DFT results

With HSE06, we obtain for PdPt2Si4 (R-3m) a DOS within ~0.2 eV of EF of 0.252 states/eV per atom.
With PBEsol, we obtain for CoNiAl2 (Amm2) a DOS within ~0.2 eV of EF of 0.452 states/eV per atom and an average band velocity magnitude at EF of 4.329 10⁵ m/s.
Calculations on Mn2CoPt (P4/mmm) with r²SCAN yield a DOS within ~0.2 eV of EF of 0.621 states/eV per atom, a spin polarization near the Fermi level of -16.12 % and a highest spin moment of any atom of 3.682 μB.
With HSEsol+SOC, we obtain for Nb2NiBi (P21/m) (+1% biaxial strain in the (010) plane, other dimensions held) a DOS within ~0.2 eV of EF of 0.534 states/eV per atom, an E_strain of 3.453 meV/atom and a mean in-plane stress σ∥ (positive = tensile) of 2.999 GPa.
With HSE06, we obtain for Mg7Sn (Fm-3m) (+3% biaxial strain in the (001) plane) a DOS within ~0.2 eV of EF of 0.329 states/eV per atom.
Calculations on RhCo2Ni (Pmm2) (-0.75% biaxial strain in the (001) plane) with PBEsol yield a DOS within ~0.2 eV of EF of 1.005 states/eV per atom, an average band velocity magnitude at EF of 2.831 10⁵ m/s, a spin polarization near the Fermi level of -31.73 %, a highest spin moment of any atom of 1.742 μB, a local orbital moment on the most magnetic species of 0.070 μB and an E_strain of 1.944 meV/atom.
With PBEsol, we obtain for Cu3Sb4 (C2/m) (at 7.5 GPa) a DOS within ~0.2 eV of EF of 0.351 states/eV per atom.
With HSE06, we obtain for HgGeH6 (Fm-3m) a DOS within ~0.2 eV of EF of 0.106 states/eV per atom.
Calculations on Mo3Ru3AgAl (Pmm2) (+3% shear strain between [010] and [001]) with SOGGA yield a DOS within ~0.2 eV of EF of 0.951 states/eV per atom, an E_strain of 2.253 meV/atom and a shearing stress (τ) of 1.658 GPa.
Calculations on La4NiPdN4 (Cmmm) (+3.6% biaxial strain in the (001) plane, other dimensions held) with HSE06 (remark: doubtful: the average over energy may be far from the value at the Fermi level itself, and can even change the other way) yield a DOS within ~0.2 eV of EF of 0.041 states/eV per atom.
Calculations on Ag4Al3 (I4mm) (+2.4% biaxial strain in the (001) plane, other dimensions held) with r²SCAN (remark: doubtful) yield a DOS within ~0.2 eV of EF of 0.394 states/eV per atom.
Calculations on Co3Rh5 (P4/mmm) (on the lattice of Co3Pd5) with TASK yield a DOS within ~0.2 eV of EF of 0.961 states/eV per atom, a spin polarization near the Fermi level of -50.56 % and a highest spin moment of any atom of 2.269 μB.
With HSE06, we obtain for CoNiP (P4/nmm) (-3% biaxial strain in the (100) plane) (remark: doubtful: the average over energy may be far from the value at the Fermi level itself, and can even change the other way) a DOS within ~0.2 eV of EF of 0.074 states/eV per atom.
Calculations on TaW2BC (Pmc21) with HSE06 yield a DOS within ~0.2 eV of EF of 0.396 states/eV per atom.
With PBEsol, we obtain for FeMnO3 (P21/m) a DOS within ~0.2 eV of EF of 0.380 states/eV per atom, a spin polarization near the Fermi level of -96.56 % and a highest spin moment of any atom of 3.620 μB.
With PBEsol, we obtain for Ti4GaSn (P-6m2) a DOS within ~0.2 eV of EF of 1.018 states/eV per atom.